First-principles data

Compound, Symmetry, Case, Theory, Remark, Result
low-density a-InGaZnO4 (ρ = 4.75 g/cm³), -, "Ga atom (bonded to 4 O at 1.83 to 1.90 Å) (the higher in coupling of 2 such), defect-free, quenched sample 3", r²SCAN, "such values missed their lab check; a learned potential made the glass; the sign means little, as η is near 1", C_Q(⁷¹Ga) -17.6 MHz; EFG tensor asymmetry 0.95
Si, -, "O_i-Te_Si complex, charge +2, C1 but nearly Cs symmetry", HSE06 at r2SCAN's lattice, -, "mean bond length d_O–Si from the defect O to its 2 nearest Si atoms (64-atom host supercell, 1×1×1 k-mesh) 1.612 Å"
(0001) surface of β-Si3N4 terminated by OH (6.0 nm⁻²) and NH (6.0 nm⁻²), -, "etch step (*N)2(*NH)Si(OH) + H2O(g) → (*N)2Si(OH)2···*NH2 (H2O adding across the Si-N back bond (to *NH)), 1.50 nm² cell", r2SCAN+rVV10, "the surface is metastable, as it has a lower form", barrier ZPE correction (referenced to the adsorbed initial state) -0.04 eV; transition-state ZPVE relative to that of the separated reactants 0.06 eV; ZPE correction to the reactant adsorption energy 0.1 eV; ΔZPE_rxn (separated reactants → product) 0.16 eV
NiCl2(10-14) slab with one more NiCl2 unit, -, "reaction Ni* + PMe3(g) → Ni(PMe3)* at the added Ni atom (originally bonded to 4 Cl), 1.44 nm² cell", RPBE//r2SCAN+rVV10, not checked against measurements; another spin state is close in energy; its electronic state is in doubt, reaction energy ΔE for taking up the ligand -1.28 eV
gaseous In(C2H5)Cl2, -, -, ωB97X-D3(BJ), -, dipole moment 4.01 D
4H-CSi, "P6_3mc, hexagonal", "Ti_i defect, 4H polytype, charge +1, spin 3/2, about C3v symmetry, nucleus: Ti with 6 C at 2.12 to 2.34 Å and 6 Si at 2.22 to 2.47 Å, part of the defect and with the most spin", DD-PBE0 on HSE06 geometries, "transition-metal guests' couplings missed their lab check; the orbital term is left out, and may be large", "axial component of the ⁴⁷Ti hyperfine tensor, (A∥ − a_iso)/2 -0.14 MHz"
HCHO on an a-Al2O3 surface with an OH density of 7.2 nm⁻², -, "coverage 0.90 per nm², intact", HSE06-D3//r2SCAN+rVV10, "not checked against measurements; one small patch, and a learned potential made the glass; the surface is metastable, as it has a lower form; at best metastable, as a reacted form is lower in r2SCAN+rVV10", binding energy to the surface (negative if bound) -0.84 eV
the aqueous cleavage of the Hf-O bond of Hf(OH)3-OZr(OH)3 (a cluster model of doped or mixed HfO2) by HF2⁻, -, "3 further explicit waters, etchant at 1 mol/L, a path on which the metal first binds the new group", LC-ωPBE-D3(BJ)/SMD//B3LYP-D4, "this method missed its lab check; the change with temperature is unreliable; the metal has fewer neighbors than in many solids, so may react far more easily than its film; the metal may hold too few waters; ωB97M-V's barriers on metals are below measured ones; forms with a further bridge, which can be much lower, were left out", log10 of the Eyring rate constant per bond (s⁻¹) at 80 °C and 1 M etchant 4.5